Calculated properties

Ga5N3Se2S (Pmm2) was studied in PBEsol, where its reflectivity R(λ = 589 nm) equals 27.54 %, its RI at 589 nm equals 3.160, its absorption index k at 589 nm equals 0.373, its RI at 193 nm equals 2.136 and its absorption index k at 193 nm equals 2.236. Within r²SCAN+D3(BJ), a boron atom occupying an oxygen lattice site (B_O) in CdI2-type nickel dioxide (substituted fraction x = 1/18) is found to have a reflectivity R(λ = 589 nm) of 38.18 %, a RI at 589 nm of 3.495, an absorption index k at 589 nm of 1.551, a RI at 193 nm of 1.067 and an absorption index k at 193 nm of 1.327. BiInO3 (Pna21) was studied in HSE06+BSE, where its reflectivity R(λ = 589 nm) equals 19.73 % and its RI at 589 nm equals 2.598. Hf3MoC3N (Amm2) was studied in PBEsol, where its reflectivity R(λ = 589 nm) equals 43.36 %, its RI at 589 nm equals 2.416, its absorption index k at 589 nm equals 2.322, its RI at 193 nm equals 2.128 and its absorption index k at 193 nm equals 2.062. Within revTPSS, Li3Zn5Ag6 (Amm2) is found to have a reflectivity R(λ = 589 nm) of 85.25 %, a RI at 589 nm of 0.663, an absorption index k at 589 nm of 3.899, a RI at 193 nm of 0.784 and an absorption index k at 193 nm of 1.424. Within PBEsol, ZnHgV2O7 (C2) (remark: doubtful: two programs disagree under PBEsol) is found to have a reflectivity R(λ = 589 nm) of 22.93 % and an absorption index k at 193 nm of 1.537. Within mBEEF, Ta6OsRu (P4/mmm) is found to have a reflectivity R(λ = 589 nm) of 56.12 %, a RI at 589 nm of 3.442, an absorption index k at 589 nm of 3.413, a RI at 193 nm of 1.639 and an absorption index k at 193 nm of 3.153. Within PBEsol, Mg2InCuAl3Ge2 (Amm2) is found to have a reflectivity R(λ = 589 nm) of 72.92 %, a RI at 589 nm of 3.177, an absorption index k at 589 nm of 5.429, a RI at 193 nm of 0.383 and an absorption index k at 193 nm of 2.171. Within r2SCAN, Zn3BN3 (P4/mmm) is found to have a reflectivity R(λ = 589 nm) of 17.52 %, a RI at 589 nm of 2.430, an absorption index k at 589 nm of 0.135, a RI at 193 nm of 2.618 and an absorption index k at 193 nm of 1.486. CoAg3Al4 (C222) was studied in r2SCAN, where its reflectivity R(λ = 589 nm) equals 67.64 %, its RI at 589 nm equals 2.828, its absorption index k at 589 nm equals 4.505, its RI at 193 nm equals 0.884 and its absorption index k at 193 nm equals 1.864. Pt12GaPbAl2 (I4/mmm) was studied in PBEsol, where its reflectivity R(λ = 589 nm) equals 62.65 %, its RI at 589 nm equals 4.802, its absorption index k at 589 nm equals 4.215, its RI at 193 nm equals 1.971 and its absorption index k at 193 nm equals 1.809. Ti3Ru2NiGa2Al (Amm2) was studied in MVS, where its reflectivity R(λ = 589 nm) equals 59.19 %, its RI at 589 nm equals 3.925, its absorption index k at 589 nm equals 3.770, its RI at 193 nm equals 1.315 and its absorption index k at 193 nm equals 2.130. Within TASK, CoAg3Ti2Al2 (C222) is found to have a reflectivity R(λ = 589 nm) of 51.57 %, a RI at 589 nm of 3.243, an absorption index k at 589 nm of 2.964, a RI at 193 nm of 1.622 and an absorption index k at 193 nm of 2.128. Within v2-sregTM, SnPbSeTe (I-4m2) is found to have a reflectivity R(λ = 589 nm) of 63.33 %, a RI at 589 nm of 5.171, an absorption index k at 589 nm of 4.280, a RI at 193 nm of 1.256 and an absorption index k at 193 nm of 1.823. Ge3Si2C (Cm) was studied in PBEsol, where its reflectivity R(λ = 589 nm) equals 41.19 %, its RI at 589 nm equals 4.495, its absorption index k at 589 nm equals 0.613, its RI at 193 nm equals 1.044 and its absorption index k at 193 nm equals 2.815. Within G0W0+BSE, BaSrIn4O8 (Pm) is found to have a reflectivity R(λ = 589 nm) of 11.31 % and a RI at 589 nm of 2.014.